{"formula": "K3Rh6Ge2Sb4", "sg": "I4/mmm, no. 139", "xc": "r2SCAN+rVV10", "theoretical density [g/cc]": 6.47, "E_coh [eV atom⁻¹]": 4.33, "density of states at the Fermi level [per eV per atom]": 0.26}